gaseous Ta((CH3)3CNH)(N(CH3)2)3(CH3O) by ωB97X-D3(BJ) → magnitude of the dipole moment 1.29 D
t-phase ZrO₂ (space group P42/nmc) with 3.12 cation% Zn and 3.12 cation% W, stress-free, one quasi-random Zr30ZnWO64 cell by hybrid DFT (HSE06) (remark: not checked against measurements; the tetragonal cell is distorted, and is tetragonal only on average) → shortest cell edge in the pseudocubic setting 5.075 angstrom, intermediate axis length of the pseudocubic unit cell 5.077 angstrom, pseudocubic long-axis length 5.240 angstrom
prereaction complex for the ligand exchange Al(CH₃)₂Cl(g) + BH₃(g) → AlH(CH₃)Cl(g) + BH₂CH₃(g), singlet by ωB97X-D3(BJ) → B-C bond distance (bond that forms during the reaction) 3.67 angstrom, Mayer bond order (MBO) of the B–C bond created during the reaction 0.00
the aqueous conversion of [MoCl(OH)4(H2O)]⁻ (distorted octahedral, triplet) to [MoCl(OH)4]⁻ (trigonal bipyramidal, triplet), balanced by liquid water by PBE0-D3(BJ)/SMD//B3LYP-D4 with no outer waters (remark: not checked against measurements) → change in standard Gibbs free energy at 25 °C -17.4 kJ/mol
second transition state in the aqueous cleavage of the Si-O bond of Si(OSiH3)F2-OSiH3 (a cluster model of SiO2) by HF2⁻ with NH4⁺, 3 further explicit waters, etchant at 1 mol/L, its parts already together, associative path; at this point: Si-F forms and 3 H transfers by B3LYP-D4/C-PCM → Si(central)–O(leaving) bond length 1.722 angstrom, magnitude of the imaginary vibrational frequency 142 1/cm, bond-forming Si–F distance 2.377 angstrom, bond angle between the attacking and departing groups 82 degrees
InGaZnO₄ in a low-density amorphous state at 4.75 g/cm³, O atom (bonded to 1 Ga and 2 Zn at 1.78 to 2.01 Å), defect-free, quenched sample 6 by DFT (r2SCAN) (remark: such values missed their lab check; a learned potential made the glass) → electric quadrupole coupling constant C_Q of the O-17 nucleus 4.90 MHz, asymmetry parameter of the nuclear quadrupole interaction 0.70
freestanding (111)-oriented ZrO₂ thin film 5 cation layers thick, cut from the ferroelectric orthorhombic Pca2_1 phase, polar axis c, at -3% biaxial strain, with 1 × (OH⁻ added on the positive face and H⁺ added on the negative face) per 43 Å² cell by r²SCAN+rVV10 (remark: not checked against measurements; sensitive to the arrangement of H) → vacuum level difference between the polar faces (positive minus negative) -0.08 eV
gaseous Te(CF3)2⁺, doublet, cation of: bis(trifluoromethyl)tellurium by ωB97X-D3(BJ) → Te–C interatomic distance (central atom to ligand) 2.229 angstrom, θ(C–Te–C) 93 degrees
isolated neutral Ni–Ni atom pair, lowest electronic state found, relative to the separate atoms by scalar-relativistic MP2 (remark: not checked against measurements) → E_int at R = 0.25 Å 8307.1 eV, E_int at R = 0.3 Å 5374.3 eV, E_int at R = 0.35 Å 3672.8 eV, E_int at R = 0.4 Å 2527.1 eV, E_int at R = 0.45 Å 1724.0 eV, E_int at R = 0.5 Å 1201.7 eV
the reaction CoO(iPr-amd)* → CoO* + iPr-amd* on Co(0001), iPr-amd: N,N'-diisopropylacetamidinate by harmonic transition-state theory on optB88-vdW//rev-vdW-DF2 (remark: the same calculation in rev-vdW-DF2 missed its lab check on barriers) → base-10 logarithm of the forward reaction rate constant in s⁻¹ at 200 °C 3.2, base-10 logarithm of the forward reaction rate constant in s⁻¹ at 300 °C 4.9, base-10 logarithm of the forward reaction rate constant in s⁻¹ at 400 °C 6.1, log10 kb (s⁻¹ per site, unit coverages) at 300 °C 9.9
amorphous-Al₂O₃/bixbyite-In₂O₃(001) stack, Al atom (bonded to 5 O at 1.84 to 1.96 Å; 5.8 Å into the amorphous Al2O3 from the interface) in a stack by HSE06 ΔSCF (remark: atoms' shifts narrowly missed their lab check; one small model of the interface; the frozen core made Al's shifts 12% off in test molecules) → Al 2p chemical shift from the average binding energy in the bulk-like region of the amorphous Al₂O₃ 1.08 eV
wurtzite Ga0.75Sc0.25N with Y on 2.08% of the cation sites, stress-free, one quasi-random Ga35Sc12YN48 cell, single domain by hybrid DFT (HSE06) (remark: not checked against measurements) → stiffness matrix element C11 299 GPa, stiffness matrix element C12 137 GPa, stiffness matrix element C13 118 GPa, stiffness matrix element C33 262 GPa, stiffness matrix element C44 82 GPa
clean TiN(100), reaction [C2F3O2]* + MoO2Cl2 → Cl* + [C2F3O2]MoO2Cl* at a full inhibitor layer of CF3COOH (bound by CF3COOH → C2O2F3* + ½ H2; 5.6 per nm²), less one molecule per cell,, 1.78 nm² cell by r²SCAN+rVV10 (remark: not checked against measurements) → energy of the adsorbed products relative to the separated reactants 0.59 eV
the reaction Co(acac)3(g) + Al(CH3CH(CH2)CH3)3(g) → CoAl(s) + 3 CH3C(CH2)CH3(g) + 3 CH3CCH(g) + 6 CO(g) + 6 H2(g), acac: acetylacetonate by ωB97M-V with measured sublimation enthalpies and rev-vdW-DF2's formation energy of the solid (remark: this method missed its lab check) → ΔrH(298 K) 12.03 eV
the gas-phase ligand exchange Rh(CH2CHCH2)3 + Al(C2H5)3 → Rh(CH2CHCH2)2(C2H5) + Al(CH2CHCH2)(C2H5)2 by ωB97M-V//ωB97X-D3(BJ) (remark: not checked against measurements; DFT didn't confirm the whole path; part of the path wasn't followed, so the barrier may be higher) → TS enthalpy at 298 K relative to separated reactants (singlet pathway, step 1 of 2) 19.6 kJ/mol
gaseous OsS2⁺, doublet, cation of: osmium disulfide by ωB97X-D3(BJ) → stockholder (Hirshfeld) charge on Os 0.55 e, q_Hirshfeld per S atom 0.22 e, net Hirshfeld spin population at the Os site 0.69, Hirshfeld spin population ρ_spin of each S 0.16